{"compound": "trigonal AlGaP₂ (11-20) surface", "space_group": "P3m1, trigonal", "system": "9.7 Å thick film", "method": "HSE06@PBE", "electron affinity [eV]": 3.67}
{"compound": "rhombohedral InSbTe₃", "space_group": "R3m, rhombohedral", "system": "atomically thin sheet, layer number N = 1", "method": "PBEsol+D3(BJ)", "remark": "doubtful", "electron affinity [eV]": 4.97}